First-principles data

Task: estimate the G0W0@ωB97X-D3(BJ)//ωB97X-D3(BJ) result for gaseous Hf(SH) (name: (sulfanyl)hafnium) (remark: not checked against measurements).
Answer: binding energy of occupied level 7 (counted from the highest, with levels of like energy grouped) 21.9 eV

Q: What does G0W0@ωB97X-D3(BJ)//ωB97X-D3(BJ) give for gaseous BCl3(NCMe) (name: (acetonitrile)trichloroboron)?
A: The binding energy of occupied level 7 (counted from the highest, with levels of like energy grouped) is 15.3 eV, the binding energy of occupied level 8 (counted from the highest, with levels of like energy grouped) is 17.9 eV and the binding energy of occupied level 9 (counted from the highest, with levels of like energy grouped) is 18.7 eV.

Task: estimate the G0W0@ωB97X-D3(BJ)//ωB97X-D3(BJ) result for gaseous FeCpH(CO) (name: carbonyl(cyclopentadienyl)hydridoiron) (remark: not checked against measurements).
Answer: binding energy of occupied level 7 (counted from the highest, with levels of like energy grouped) 9.5 eV, binding energy of occupied level 8 (counted from the highest, with levels of like energy grouped) 9.8 eV, binding energy of occupied level 9 (counted from the highest, with levels of like energy grouped) 10.2 eV, binding energy of occupied level 10 (counted from the highest, with levels of like energy grouped) 10.8 eV, binding energy of occupied level 11 (counted from the highest, with levels of like energy grouped) 13.5 eV and binding energy of occupied level 12 (counted from the highest, with levels of like energy grouped) 13.9 eV

Task: estimate the G0W0@ωB97X-D3(BJ)//ωB97X-D3(BJ) result for gaseous Zr(NMe2)2(OH) (name: bis(dimethylamido)(hydroxo)zirconium) (remark: not checked against measurements).
Answer: binding energy of occupied level 7 (counted from the highest, with levels of like energy grouped) 11.4 eV, binding energy of occupied level 8 (counted from the highest, with levels of like energy grouped) 11.8 eV, binding energy of occupied level 9 (counted from the highest, with levels of like energy grouped) 12.8 eV, binding energy of occupied level 10 (counted from the highest, with levels of like energy grouped) 13.2 eV, binding energy of occupied level 11 (counted from the highest, with levels of like energy grouped) 13.7 eV and binding energy of occupied level 12 (counted from the highest, with levels of like energy grouped) 15.0 eV

Task: estimate the G0W0@ωB97X-D3(BJ)//ωB97X-D3(BJ) result for gaseous Sn(hmds) (name: (bis(trimethylsilyl)amido)tin) (remark: not checked against measurements).
Answer: binding energy of occupied level 7 (counted from the highest, with levels of like energy grouped) 11.5 eV, binding energy of occupied level 8 (counted from the highest, with levels of like energy grouped) 11.7 eV, binding energy of occupied level 9 (counted from the highest, with levels of like energy grouped) 13.4 eV, binding energy of occupied level 10 (counted from the highest, with levels of like energy grouped) 13.8 eV, binding energy of occupied level 11 (counted from the highest, with levels of like energy grouped) 14.2 eV and binding energy of occupied level 12 (counted from the highest, with levels of like energy grouped) 14.5 eV

Task: estimate the G0W0@ωB97X-D3(BJ)//ωB97X-D3(BJ) result for gaseous Pd(PF3)3 (name: tris(trifluorophosphine)palladium) (remark: not checked against measurements).
Answer: binding energy of occupied level 7 (counted from the highest, with levels of like energy grouped) 16.5 eV, binding energy of occupied level 8 (counted from the highest, with levels of like energy grouped) 17.6 eV, binding energy of occupied level 9 (counted from the highest, with levels of like energy grouped) 18.8 eV, binding energy of occupied level 10 (counted from the highest, with levels of like energy grouped) 19.6 eV, binding energy of occupied level 11 (counted from the highest, with levels of like energy grouped) 22.7 eV and binding energy of occupied level 12 (counted from the highest, with levels of like energy grouped) 38.5 eV

Task: estimate the G0W0@ωB97X-D3(BJ)//ωB97X-D3(BJ) result for gaseous CuI2 (name: copper diiodide) (remark: not checked against measurements).
Answer: binding energy of occupied level 7 (counted from the highest, with levels of like energy grouped) 10.7 eV, binding energy of occupied level 8 (counted from the highest, with levels of like energy grouped) 10.9 eV, binding energy of occupied level 9 (counted from the highest, with levels of like energy grouped) 11.0 eV, binding energy of occupied level 10 (counted from the highest, with levels of like energy grouped) 12.0 eV, binding energy of occupied level 11 (counted from the highest, with levels of like energy grouped) 12.3 eV and binding energy of occupied level 12 (counted from the highest, with levels of like energy grouped) 12.4 eV

Q: What does G0W0@ωB97X-D3(BJ)//ωB97X-D3(BJ) give for gaseous InF(OH) (name: fluoro(hydroxo)indium) (remark: not checked against measurements)?
A: The binding energy of occupied level 7 (counted from the highest, with levels of like energy grouped) is 14.5 eV, the binding energy of occupied level 8 (counted from the highest, with levels of like energy grouped) is 16.3 eV, the binding energy of occupied level 9 (counted from the highest, with levels of like energy grouped) is 25.4 eV, the binding energy of occupied level 10 (counted from the highest, with levels of like energy grouped) is 25.7 eV, the binding energy of occupied level 11 (counted from the highest, with levels of like energy grouped) is 30.2 eV and the binding energy of occupied level 12 (counted from the highest, with levels of like energy grouped) is 34.3 eV.

Q: What does G0W0@ωB97X-D3(BJ)//ωB97X-D3(BJ) give for gaseous SiMe2(iPr) (name: isopropyldimethylsilicon) (remark: not checked against measurements)?
A: The binding energy of occupied level 7 (counted from the highest, with levels of like energy grouped) is 14.0 eV, the binding energy of occupied level 8 (counted from the highest, with levels of like energy grouped) is 14.3 eV, the binding energy of occupied level 9 (counted from the highest, with levels of like energy grouped) is 14.6 eV, the binding energy of occupied level 10 (counted from the highest, with levels of like energy grouped) is 15.3 eV, the binding energy of occupied level 11 (counted from the highest, with levels of like energy grouped) is 16.0 eV and the binding energy of occupied level 12 (counted from the highest, with levels of like energy grouped) is 19.3 eV.

Q: What does G0W0@ωB97X-D3(BJ)//ωB97X-D3(BJ) give for gaseous MoO2Cl(OEt) (name: chloro(ethoxo)dioxomolybdenum) (remark: not checked against measurements)?
A: The binding energy of occupied level 7 (counted from the highest, with levels of like energy grouped) is 14.6 eV, the binding energy of occupied level 8 (counted from the highest, with levels of like energy grouped) is 14.7 eV, the binding energy of occupied level 9 (counted from the highest, with levels of like energy grouped) is 15.0 eV, the binding energy of occupied level 10 (counted from the highest, with levels of like energy grouped) is 15.8 eV, the binding energy of occupied level 11 (counted from the highest, with levels of like energy grouped) is 17.1 eV and the binding energy of occupied level 12 (counted from the highest, with levels of like energy grouped) is 21.4 eV.

Q: What does G0W0@ωB97X-D3(BJ)//ωB97X-D3(BJ) give for gaseous Hf(NEt2)2 (name: bis(diethylamido)hafnium) (remark: not checked against measurements)?
A: The binding energy of occupied level 7 (counted from the highest, with levels of like energy grouped) is 12.6 eV, the binding energy of occupied level 8 (counted from the highest, with levels of like energy grouped) is 13.0 eV, the binding energy of occupied level 9 (counted from the highest, with levels of like energy grouped) is 13.5 eV, the binding energy of occupied level 10 (counted from the highest, with levels of like energy grouped) is 14.0 eV, the binding energy of occupied level 11 (counted from the highest, with levels of like energy grouped) is 14.4 eV and the binding energy of occupied level 12 (counted from the highest, with levels of like energy grouped) is 15.9 eV.

Task: estimate the G0W0@ωB97X-D3(BJ)//ωB97X-D3(BJ) result for gaseous SFCl (name: chlorofluorosulfur).
Answer: binding energy of occupied level 7 (counted from the highest, with levels of like energy grouped) 17.8 eV

Q: What does G0W0@ωB97X-D3(BJ)//ωB97X-D3(BJ) give for gaseous toluene?
A: The binding energy of occupied level 7 (counted from the highest, with levels of like energy grouped) is 14.4 eV, the binding energy of occupied level 8 (counted from the highest, with levels of like energy grouped) is 14.5 eV, the binding energy of occupied level 9 (counted from the highest, with levels of like energy grouped) is 15.5 eV, the binding energy of occupied level 10 (counted from the highest, with levels of like energy grouped) is 17.1 eV, the binding energy of occupied level 11 (counted from the highest, with levels of like energy grouped) is 19.1 eV and the binding energy of occupied level 12 (counted from the highest, with levels of like energy grouped) is 19.7 eV.

Task: estimate the G0W0@ωB97X-D3(BJ)//ωB97X-D3(BJ) result for gaseous Ti(NEtMe)2 (name: bis(ethylmethylamido)titanium) (remark: not checked against measurements).
Answer: binding energy of occupied level 7 (counted from the highest, with levels of like energy grouped) 12.4 eV, binding energy of occupied level 8 (counted from the highest, with levels of like energy grouped) 12.4 eV, binding energy of occupied level 9 (counted from the highest, with levels of like energy grouped) 13.0 eV, binding energy of occupied level 10 (counted from the highest, with levels of like energy grouped) 13.7 eV, binding energy of occupied level 11 (counted from the highest, with levels of like energy grouped) 13.9 eV and binding energy of occupied level 12 (counted from the highest, with levels of like energy grouped) 14.3 eV

Q: What does G0W0@ωB97X-D3(BJ)//ωB97X-D3(BJ) give for gaseous AsCl2(SH) (name: dichloro(sulfanyl)arsine)?
A: The binding energy of occupied level 7 (counted from the highest, with levels of like energy grouped) is 14.2 eV, the binding energy of occupied level 8 (counted from the highest, with levels of like energy grouped) is 15.1 eV and the binding energy of occupied level 9 (counted from the highest, with levels of like energy grouped) is 19.3 eV.

Task: estimate the G0W0@ωB97X-D3(BJ)//ωB97X-D3(BJ) result for gaseous tBuI (name: tert-butyl iodide).
Answer: binding energy of occupied level 7 (counted from the highest, with levels of like energy grouped) 15.8 eV and binding energy of occupied level 8 (counted from the highest, with levels of like energy grouped) 18.2 eV

Task: estimate the G0W0@ωB97X-D3(BJ)//ωB97X-D3(BJ) result for gaseous GeMe3(NH2) (name: aminotrimethylgermane).
Answer: binding energy of occupied level 7 (counted from the highest, with levels of like energy grouped) 14.5 eV, binding energy of occupied level 8 (counted from the highest, with levels of like energy grouped) 16.0 eV and binding energy of occupied level 9 (counted from the highest, with levels of like energy grouped) 16.6 eV

Task: estimate the G0W0@ωB97X-D3(BJ)//ωB97X-D3(BJ) result for gaseous Co(NH2)(cod) (name: amido(1,5-cyclooctadiene)cobalt) (remark: not checked against measurements).
Answer: binding energy of occupied level 7 (counted from the highest, with levels of like energy grouped) 8.6 eV, binding energy of occupied level 8 (counted from the highest, with levels of like energy grouped) 8.9 eV, binding energy of occupied level 9 (counted from the highest, with levels of like energy grouped) 8.9 eV, binding energy of occupied level 10 (counted from the highest, with levels of like energy grouped) 9.7 eV, binding energy of occupied level 11 (counted from the highest, with levels of like energy grouped) 9.8 eV and binding energy of occupied level 12 (counted from the highest, with levels of like energy grouped) 10.0 eV

Task: estimate the G0W0@ωB97X-D3(BJ)//ωB97X-D3(BJ) result for gaseous MoCpH(CO) (name: carbonyl(cyclopentadienyl)hydridomolybdenum) (remark: not checked against measurements).
Answer: binding energy of occupied level 7 (counted from the highest, with levels of like energy grouped) 13.9 eV, binding energy of occupied level 8 (counted from the highest, with levels of like energy grouped) 14.1 eV, binding energy of occupied level 9 (counted from the highest, with levels of like energy grouped) 17.2 eV, binding energy of occupied level 10 (counted from the highest, with levels of like energy grouped) 17.9 eV, binding energy of occupied level 11 (counted from the highest, with levels of like energy grouped) 18.3 eV and binding energy of occupied level 12 (counted from the highest, with levels of like energy grouped) 22.9 eV

Task: estimate the G0W0@ωB97X-D3(BJ)//ωB97X-D3(BJ) result for gaseous RuF5 (name: ruthenium pentafluoride) (remark: not checked against measurements).
Answer: binding energy of occupied level 7 (counted from the highest, with levels of like energy grouped) 16.1 eV, binding energy of occupied level 8 (counted from the highest, with levels of like energy grouped) 16.7 eV, binding energy of occupied level 9 (counted from the highest, with levels of like energy grouped) 17.2 eV, binding energy of occupied level 10 (counted from the highest, with levels of like energy grouped) 17.8 eV, binding energy of occupied level 11 (counted from the highest, with levels of like energy grouped) 18.9 eV and binding energy of occupied level 12 (counted from the highest, with levels of like energy grouped) 19.3 eV

Task: estimate the G0W0@ωB97X-D3(BJ)//ωB97X-D3(BJ) result for gaseous Ru(CO)4(NCMe) (name: (acetonitrile)tetracarbonylruthenium) (remark: not checked against measurements).
Answer: binding energy of occupied level 7 (counted from the highest, with levels of like energy grouped) 16.6 eV, binding energy of occupied level 8 (counted from the highest, with levels of like energy grouped) 17.0 eV, binding energy of occupied level 9 (counted from the highest, with levels of like energy grouped) 18.2 eV, binding energy of occupied level 10 (counted from the highest, with levels of like energy grouped) 18.4 eV, binding energy of occupied level 11 (counted from the highest, with levels of like energy grouped) 18.7 eV and binding energy of occupied level 12 (counted from the highest, with levels of like energy grouped) 25.9 eV